Calculated properties

formula, space group, case, method, result
CTiO₄, F4̄3m, -, PBEsol, lowest optical-branch frequency at the BZ center (negative for an imaginary mode) -85.22 cm^-1; average high-frequency dielectric constant 3.242; mean long-wavelength refractive index 1.800; birefringence n∥ − n⊥ relative to the optic axis 0.000
HfZrTiO₆, P3m1, -, SevenNet-0 (machine-learned potential), lowest optical-branch frequency at the BZ center (negative for an imaginary mode) -67.21 cm^-1
tetragonal perovskite BaTiO₃, -, under 2 GPa, PBEsol, lowest optical-branch frequency at the BZ center (negative for an imaginary mode) -105.7 cm^-1
WSiAs, P4/nmm, same cell size and shape as NbSiAs, PET-OMAD-S (machine-learned potential), lowest optical-branch frequency at the BZ center (negative for an imaginary mode) 95.06 cm^-1
In₂NSb, P4̄m2, -, LDA, lowest optical-branch frequency at the BZ center (negative for an imaginary mode) 52.15 cm^-1
TaNbC, P-3m1, +1.5% biaxial strain in the (11-20) plane, PBE, lowest optical-branch frequency at the BZ center (negative for an imaginary mode) 70.02 cm^-1
B3 AlSb, -, -1.6% [110] uniaxial strain, PET-MAD-S 1.6 (machine-learned potential), lowest optical-branch frequency at the BZ center (negative for an imaginary mode) 306.1 cm^-1
V₂MnCoAs₂, R3m, -, PET-OMat-S (machine-learned potential), lowest optical-branch frequency at the BZ center (negative for an imaginary mode) 132.2 cm^-1